Computed values

## AlN (P63mc) with O on 1.39% of the N sites (6.7×10²⁰ cm⁻³), periodic array of neutral dopants, at the undoped r2SCAN lattice
DFT (r2SCAN) results
remark: the same calculation in HSE06 missed its lab check
spin–orbit coupling (SOC) correction to the optical mass for rigid-band filling of the pure host to the same electron density: 0.0 %

## In-doped wurtzite CdS (P6₃mc) with 6.25% of the Cd sites replaced by In (1.2×10²¹ cm⁻³), periodically repeated neutral impurities, r2SCAN+rVV10 lattice of the pure host
DFT (r2SCAN) results
remark: the same calculation in HSE06 missed its lab check
spin–orbit coupling (SOC) correction to the optical mass for rigid-band filling of the pure host to the same electron density: 0.0 %

## BAs (space group F-43m) doped with S to 2.3×10²¹ cm⁻³ (6.25% substitution of As), neutral dopants in a periodic supercell, undoped r2SCAN lattice parameters
DFT (r2SCAN) results
remark: the same calculation in HSE06 missed its lab check
spin–orbit coupling (SOC) correction to the optical mass for rigid-band filling of the pure host to the same electron density: 0.0 %

## B-substituted Si3Ge (P-4m2, 0.521% of Si atoms replaced, dopant density 1.9×10²⁰ cm⁻³), ordered alloy, periodic array of neutral dopants, site beside 4 Si, at the undoped r2SCAN lattice, site symmetry -42m
DFT (r2SCAN) results
remark: the same calculation in HSE06 missed its lab check; another form is close in energy, and other methods may prefer it
relative change in the optical effective mass due to spin-orbit coupling for the undoped host at the same hole density in the rigid-band approximation: 13 %